Simulation summary

wurtzite GaN, Cd-P pair (Cd_Ga–P_N)
functional: HSE06
remark: Cd_Ga–P_N(+4) can rearrange into a lower defect; Cd_Ga–P_N(+4) may not be converged; Cd_Ga–P_N can rearrange into a lower defect
metastable (+4/+3) level relative to the valence band maximum: 0.76 eV
metastable (+4/+3) level's depth below the conduction band minimum: 2.43 eV